## C16H13N3O6S [P-1]
r²SCAN+rVV10 results
2p-projected electron count per C site in the occupied bands: 2.7
centroid of the occupied C 2p PDOS (E_VBM = 0): -4.77 eV
1s-projected electron count per H site in the occupied bands: 0.6
centroid of the occupied H 1s PDOS (E_VBM = 0): -5.56 eV
2p-projected electron count per O site in the occupied bands: 4.6
centroid of the occupied O 2p PDOS (E_VBM = 0): -3.30 eV

## MnCr2TiO6 [R3]
r²SCAN+U results
3d-projected electron count per Mn site in the occupied bands: 5.2
centroid of the occupied Mn 3d PDOS (E_VBM = 0): -2.34 eV
3d-projected electron count per Cr site in the occupied bands: 4.1
centroid of the occupied Cr 3d PDOS (E_VBM = 0): -2.74 eV
3d-projected electron count per Ti site in the occupied bands: 1.9
centroid of the occupied Ti 3d PDOS (E_VBM = 0): -4.47 eV

## Cs2TcCl5F [I4mm]
r²SCAN+rVV10 results
2p-projected electron count per F site in the occupied bands: 5.6
centroid of the occupied F 2p PDOS (E_VBM = 0): -3.58 eV

## V2NbSb [Ama2]
r2SCAN results
5p-projected electron count per Sb site in the occupied bands: 3.6
Sb 5p-band center vs. EF (occupied states): -4.37 eV

## Bi2EuS4 [Pnma]
r2SCAN results
3p-projected electron count per S site in the occupied bands: 4.7
centroid of the occupied S 3p PDOS (E_VBM = 0): -3.74 eV

## Pb2OI2 [C2/m]
r²SCAN+rVV10 results
6s-projected electron count per Pb site in the occupied bands: 1.9
centroid of the occupied Pb 6s PDOS (E_VBM = 0): -6.34 eV
6p-projected electron count per Pb site in the occupied bands: 1.3
centroid of the occupied Pb 6p PDOS (E_VBM = 0): -2.57 eV
2p-projected electron count per O site in the occupied bands: 4.9
centroid of the occupied O 2p PDOS (E_VBM = 0): -2.27 eV

## Rb2AgRuBr6 [C2/m]
r²SCAN+rVV10 results
4p-projected electron count per Br site in the occupied bands: 5.5
centroid of the occupied Br 4p PDOS (E_VBM = 0): -2.88 eV

## YGe2 [Cmmm]
r2SCAN results
4d-projected electron count per Y site in the occupied bands: 2.2
Y 4d-band center vs. EF (occupied states): -2.69 eV
4s-projected electron count per Ge site in the occupied bands: 1.4
Ge 4s-band center vs. EF (occupied states): -8.68 eV
4p-projected electron count per Ge site in the occupied bands: 2.8
Ge 4p-band center vs. EF (occupied states): -3.27 eV

## AlCuLuLi [F-43m]
r2SCAN results
5d-projected electron count per Lu site in the occupied bands: 2.6
Lu 5d-band center vs. EF (occupied states): -2.12 eV
4f-projected electron count per Lu site in the occupied bands: 14
Lu 4f-band center vs. EF (occupied states): -4.73 eV
3d-projected electron count per Cu site in the occupied bands: 9.6
Cu 3d-band center vs. EF (occupied states): -3.44 eV

## Sn6NiY2 [Cmmm]
r2SCAN results
4d-projected electron count per Y site in the occupied bands: 2.2
Y 4d-band center vs. EF (occupied states): -2.21 eV
3d-projected electron count per Ni site in the occupied bands: 8.9
Ni 3d-band center vs. EF (occupied states): -2.09 eV
5s-projected electron count per Sn site in the occupied bands: 1.4
Sn 5s-band center vs. EF (occupied states): -7.42 eV

## PuNi3-type Co3Gd
r2SCAN results
5d-projected electron count per Gd site in the occupied bands: 2.5
Gd 5d-band center vs. EF (occupied states): -2.60 eV
4f-projected electron count per Gd site in the occupied bands: 7.0
Gd 4f-band center vs. EF (occupied states): -4.96 eV
3d-projected electron count per Co site in the occupied bands: 7.8
Co 3d-band center vs. EF (occupied states): -2.54 eV

## Sn3Nb2Sc4C3 [C2/c]
r2SCAN results
3d-projected electron count per Sc site in the occupied bands: 1.8
Sc 3d-band center vs. EF (occupied states): -2.38 eV
4d-projected electron count per Nb site in the occupied bands: 4.1
Nb 4d-band center vs. EF (occupied states): -2.91 eV
5s-projected electron count per Sn site in the occupied bands: 1.5
Sn 5s-band center vs. EF (occupied states): -7.44 eV